DFT results

We ran DFT-LDA on alpha-PbO2 (Pbcn) (+2% biaxial strain in the (100) plane) (remark: doubtful: it relaxed to a cell whose proportions differ from the given one's by over 8%) and found that its energy relative to the unstrained cell is 3.513 meV/atom and its mean in-plane stress, positive in tension is 1.915 GPa.
When CdO₂Sn (P4mm, #99) is calculated with DFT (PBE), the theoretical band gap is 0.54 eV.